crystal & symmetry & system & functional & result \\
\hline
Zr2Ti2PdAu & I-4m2 & - & PBEsol & density of states N(E) averaged over approximately EF ± 0.4 eV 0.764 states/eV per atom; shear modulus (VRH average) 41.17 GPa; Young's modulus (Voigt–Reuss–Hill average) 112.4 GPa; maximum zone-centre phonon frequency ω_max of the modelled cell 259.7 cm^-1; ΔH_mix relative to Zr₄PdAu (P4/mmm) and Ti₄PdAu (P4/mmm) 38.26 meV atom⁻¹; polycrystalline Poisson's ratio ν (Hill average) 0.365 \\
SrZnAsF & - & (100) film, about 8 Å thick & vdW-DF2 & electron affinity χ 3.14 eV \\